First-principles data

In the lab, Zn2GeO4 (R-3) shows a refractive index of 1.769 (hexagonal, at 589 nm, in the basal plane) and a refractive index of 1.802 (hexagonal, at 589 nm, along c). willemite-type Zn₂GeO₄ was studied in r2SCAN shifted to the HSE06 gap, where its refractive index at 589 nm (across c) equals 1.77 and its refractive index at 589 nm (along c) equals 1.79.